Compound, Case, Method, Remark, Defect-induced initial-state ΔEB(W 4f) for one atom at a distance of 3.2 Å from the defect center [eV], Defect-induced initial-state ΔEB(Al 2p) for one atom at a distance of 3.2 Å from the defect center [eV], Defect-induced initial-state ΔEB(Al 2p) for one atom at a distance of 3.3 Å from the defect center [eV], Defect-induced initial-state ΔEB(W 4f) for one atom at a distance of 3.4 Å from the defect center [eV]
W(110)/a-Al2O3/W(110) (+6.2 O/nm²), "Cl on O's site (1.8 Å into the amorphous Al2O3 from the electrode's outer plane; nearest its centre are Cl at 0.0 Å, W at 2.4 Å and W at 2.4 Å) in a stack", PBEsol on r²SCAN geometries, "atoms' shifts narrowly missed their lab check; one small model of the interface; the stack has a lower, rebuilt form; includes a wider rearrangement of the stack; atoms move off their sites", -0.48, -0.56, -0.45, -0.18